amorphous SiO2 with 4.1 OH per nm², reaction O-H* + AlHMe2 → O-AlHMe* + CH4 (AlHMe2 = hydridodimethylaluminium) at a full inhibitor layer of (dimethylamino)trimethylsilane (bound by SiMe3(NMe2) + H* → SiC3H9* + C2H7N; 2.8 per nm²), less one molecule per cell,, 1.45 nm² cell, gas at 10 Pa / transition-state theory on r2SCAN+rVV10 (remark: not checked against measurements; one patch of a glass that a learned potential made; the slab has a lower form; with estimated vibrations) / lg(k_des/s⁻¹) for gaseous product desorption, T = 250 °C 12.1 / log10 γ (γ = reaction probability per collision) at 250 °C -2.7
tungsten (110) surface with an ordered (2×1) oxygen adlayer in three-fold hollows at half-monolayer coverage, reaction Ru(EtCp)2 → Ru(EtCp)* + EtCp* (Ru(EtCp)2 = bis(ethylcyclopentadienyl)ruthenium), 1.13 nm² cell / r2SCAN+rVV10 (remark: not checked against measurements) / annealed-surface reaction energy, separated reactants to adsorbed products -1.91 eV